Compound  Space group  Functional  E_f [eV/atom]
Cu13O7  C2/m, monoclinic  r2SCAN+U+rVV10  -0.5
W3N4  I-43d  HSE06  0.5
LaRu2SiC  Cmcm  r²SCAN  -0.6
Th7Ge2Si11  Pm, monoclinic  r²SCAN  -0.6
Ta14InGa3SnC10  P3m1, trigonal  r²SCAN  -0.6
LaMgBi  P4/nmm, tetragonal  r2SCAN+rVV10  -0.7
AcB6  Pm-3m, cubic  PBEsol  -0.6
Lu2CuAl3  R-3m, rhombohedral  r²SCAN  -0.5
InGeTe  R-3m  r2SCAN+rVV10  -0.3
MoGaAl  Amm2  r²SCAN  -0.3
Ac4TeSeS4  Pmma, orthorhombic  r2SCAN+rVV10  -2.4
CsBiMoO6  Pnma, orthorhombic  r2SCAN+U  -1.7
La2Mo2O9 (lanthanum dimolybdate)  Cmc21, orthorhombic  r2SCAN+U  -2.7
Ca2ScTaO6  R3, rhombohedral  r²SCAN  -3.5
RbErZnSe3  Cmcm, orthorhombic  r2SCAN+rVV10  -1.6
K2SiP2  Ibam  HSE06  -0.5
Cd5Ga6O14  Cmc21, orthorhombic  r²SCAN  -1.7
3R-silver gallate  -  r2SCAN+rVV10  -1.5
In2GaAlAs4  Pc, monoclinic  r²SCAN  -0.5
TaMoSn  P4/nmm  r²SCAN  0.1
ScPtP  P-62m, hexagonal  r²SCAN  -1.3
Co16Si15As  P1, triclinic  r²SCAN  -0.4
Zr5CSb3  P63/mcm, hexagonal  PBEsol  -0.9
BaYAuTe3  Cmcm, orthorhombic  r2SCAN+rVV10  -1.5